Computed values

Task: estimate the r²SCAN result for Ti3Ta3Mn6Ge5Si [P-62m].
Answer: calculated electronic band gap 0.0 eV